- ZnMoCl4 (space group C2/m): r²SCAN+U+rVV10 calculated density 3.37 g/cm^3, decomposition energy ΔEd (compound minus competing phases) 96 meV per atom
- LaB3O6 (space group R3): r2SCAN calculated density 5.08 g/cm^3, atomization energy per atom 6.91 eV per atom; vs experimental value: LaB3O6 (monoclinic, C2/c): density 4.18 g/cm³ (single crystal)
- Li3VO4 (space group P-43n): r2SCAN calculated density 2.76 g/cm^3, atomization energy per atom 5.02 eV per atom
- P2H3I3 (space group Cm): rev-vdW-DF2 calculated density 3.75 g/cm^3
- PbSeO3 (space group Cc): PBE calculated density 6.12 g/cm^3, atomization energy per atom 4.01 eV per atom; vs experimental value: PbSeO3 (monoclinic, P21/m): density 7 g/cm³ (298 K)
- RbVTcO5 (space group C2/c): r²SCAN+U calculated density 4.56 g/cm^3
- ZnCN2 (space group P3121): r²SCAN+rVV10 calculated density 3.15 g/cm^3, decomposition energy ΔEd (compound minus competing phases) 35 meV per atom, atomization energy per atom 4.88 eV per atom
- K2Mn2FeS4 (space group Ccc2): PBE calculated density 3.12 g/cm^3, atomization energy per atom 3.83 eV per atom